{"compound": "tetragonal La5As4Bi", "space_group": "I4/mmm", "method": "LDA", "density of states within about 0.4 eV of the Fermi energy [states/eV per atom]": 0.171}
{"compound": "trigonal Pd3PtP2Te6", "space_group": "P-3m1", "method": "r²SCAN", "density of states within about 0.4 eV of the Fermi energy [states/eV per atom]": 0.380, "ΔE_mix vs. P-3m1 Pd2PTe3 and P-3m1 Pt2PTe3 [meV/atom]": 6.289}
{"compound": "monoclinic Ca2YCu4Ge4", "space_group": "C2/m", "system": "Hf(Ca) defect, 1-in-6 replacement", "method": "GGA-PBEsol", "density of states within about 0.4 eV of the Fermi energy [states/eV per atom]": 0.355}
{"compound": "orthorhombic Co4GaAl3", "space_group": "Pmmm", "system": "neutral V(Al) defect (site 1 of 2), 32-atom supercell", "method": "HISS", "density of states within about 0.4 eV of the Fermi energy [states/eV per atom]": 0.139}
{"compound": "cubic Cu6BiO8", "space_group": "Fm-3m", "method": "r²SCAN-L", "density of states within about 0.4 eV of the Fermi energy [states/eV per atom]": 0.576}
{"compound": "anti-ThCr2Si2-type La2BiO2", "system": "Mo(Bi) defect, 1-in-5 replacement", "method": "r²SCAN", "density of states within about 0.4 eV of the Fermi energy [states/eV per atom]": 0.096, "electron spin polarization in an energy window around EF [%]": 25.05, "total spin moment per cell [Bohr magnetons]": 4, "maximum site-projected spin moment [Bohr magnetons]": 3.833}
{"compound": "tetragonal ZnMnAsO", "space_group": "P4mm", "system": "neutral As(i) defect, 32-atom supercell", "method": "EV93", "remark": "doubtful", "density of states within about 0.4 eV of the Fermi energy [states/eV per atom]": 0.297}
{"compound": "tetragonal BaPt2Zn2", "space_group": "I4/mmm", "system": "neutral Pt(i) defect, 25-atom supercell", "method": "HSE03", "density of states within about 0.4 eV of the Fermi energy [states/eV per atom]": 0.292}
{"compound": "trigonal CoAl11", "space_group": "P-3m1", "system": "neutral Al(Co) defect, 48-atom supercell", "method": "r²SCAN", "density of states within about 0.4 eV of the Fermi energy [states/eV per atom]": 0.394, "electron spin polarization in an energy window around EF [%]": -2.16, "maximum site-projected spin moment [Bohr magnetons]": 0.643}
{"compound": "tetragonal Pt5PbP", "space_group": "P4/mmm", "method": "HSE", "density of states within about 0.4 eV of the Fermi energy [states/eV per atom]": 0.266}
{"compound": "cubic Y4Sn3", "space_group": "I-43d", "method": "r²SCAN+SOC", "density of states within about 0.4 eV of the Fermi energy [states/eV per atom]": 0.483}
{"compound": "BaCa3Co2Na2N2", "space_group": "Fmmm", "method": "r²SCAN-L", "density of states within about 0.4 eV of the Fermi energy [states/eV per atom]": 0.556}
{"compound": "Au4Ag4Sn", "space_group": "I4/mmm", "system": "neutral Ag vacancy, 27-atom cell", "method": "WC", "density of states within about 0.4 eV of the Fermi energy [states/eV per atom]": 0.283}
{"compound": "monoclinic Fe16IrAu", "space_group": "C2/m", "method": "GGA-PBEsol", "density of states within about 0.4 eV of the Fermi energy [states/eV per atom]": 0.955, "electron spin polarization in an energy window around EF [%]": 6.43, "highest Γ-point phonon frequency of the simulation cell [1/cm]": 317.3, "maximum site-projected spin moment [Bohr magnetons]": 2.458, "ΔE_mix vs. I4/mmm Fe8Ir and I4/mmm Fe8Au [meV/atom]": 11.98}
{"compound": "hexagonal ZrCuGa", "space_group": "P-6m2", "system": "Hf(Zr) defect (site 1 of 2), 1-in-12 replacement", "method": "r²SCAN", "density of states within about 0.4 eV of the Fermi energy [states/eV per atom]": 0.391}
{"compound": "orthorhombic HfTi7C2N2", "space_group": "Pmm2", "method": "HISS", "density of states within about 0.4 eV of the Fermi energy [states/eV per atom]": 0.377}
{"compound": "Ta2Co", "space_group": "I4/mcm", "method": "LDA", "density of states within about 0.4 eV of the Fermi energy [states/eV per atom]": 0.934}
{"compound": "hexagonal Mg3Y3CuGe2", "space_group": "P-62m", "method": "GGA-PBEsol", "density of states within about 0.4 eV of the Fermi energy [states/eV per atom]": 0.375}
{"compound": "tetragonal Ca2ZnNSb", "space_group": "P4/mmm", "system": "neutral Zn(Ca) defect, 30-atom supercell", "method": "GGA-PBEsol", "density of states within about 0.4 eV of the Fermi energy [states/eV per atom]": 0.130}
{"compound": "SrNiSn2Ge", "space_group": "I4mm", "system": "neutral Ni-on-Ge antisite, 25-atom cell", "method": "HSE03", "density of states within about 0.4 eV of the Fermi energy [states/eV per atom]": 0.345}
{"compound": "tetragonal La2Ir4CuSi3", "space_group": "P-4m2", "system": "neutral V(Ir) defect (site 1 of 3), 30-atom supercell", "method": "SOGGA", "density of states within about 0.4 eV of the Fermi energy [states/eV per atom]": 0.562}
{"compound": "Pd2AuSi4", "space_group": "R-3m", "system": "Ge substituting for Si (7-fold site), 1 in 28", "method": "r²SCAN", "density of states within about 0.4 eV of the Fermi energy [states/eV per atom]": 0.292}
{"compound": "hexagonal Mg6PtGa2", "space_group": "P-62m", "system": "Cu(Pt) defect, 16.7% Cu doping", "method": "r²SCAN+rVV10", "density of states within about 0.4 eV of the Fermi energy [states/eV per atom]": 0.325}
{"compound": "Fe2Pd9Bi", "space_group": "P4/mmm", "system": "Co substituting for Pd (site 4 of 4), 1 in 18", "method": "r²SCAN+rVV10", "density of states within about 0.4 eV of the Fermi energy [states/eV per atom]": 0.612, "electron spin polarization in an energy window around EF [%]": -42.37, "total spin moment per cell [Bohr magnetons]": 20.18, "maximum site-projected spin moment [Bohr magnetons]": 3.644}
{"compound": "tetragonal Y2GaSi2", "space_group": "P4/mbm", "method": "LDA", "density of states within about 0.4 eV of the Fermi energy [states/eV per atom]": 0.370}
{"compound": "cubic WSTe", "space_group": "F-43m", "method": "GGA-PBEsol", "density of states within about 0.4 eV of the Fermi energy [states/eV per atom]": 0.631}
{"compound": "TiAgAl3", "space_group": "R3m", "system": "neutral Al-on-Ti antisite, 35-atom cell", "method": "LDA", "density of states within about 0.4 eV of the Fermi energy [states/eV per atom]": 0.505}
{"compound": "cubic YSc7", "space_group": "Fm-3m", "method": "LDA", "density of states within about 0.4 eV of the Fermi energy [states/eV per atom]": 1.888}
{"compound": "trigonal TaMn3", "space_group": "P3m1", "method": "GGA-PBEsol", "remark": "not the ground state; doubtful", "density of states within about 0.4 eV of the Fermi energy [states/eV per atom]": 1.308, "electron spin polarization in an energy window around EF [%]": -6.37, "maximum site-projected spin moment [Bohr magnetons]": 2.766}
{"compound": "trigonal Al5BN3As3", "space_group": "P3m1", "system": "neutral V(Al) defect (site 5 of 5), 48-atom supercell", "method": "HSE", "density of states within about 0.4 eV of the Fermi energy [states/eV per atom]": 0.061}
{"compound": "rhombohedral TaVMoC2", "space_group": "R3m", "method": "HSEsol", "density of states within about 0.4 eV of the Fermi energy [states/eV per atom]": 0.478}
{"compound": "Sr2RuGaN", "space_group": "P4/mmm", "system": "neutral Sr vacancy, 30-atom cell", "method": "r²SCAN+SOC", "density of states within about 0.4 eV of the Fermi energy [states/eV per atom]": 0.468}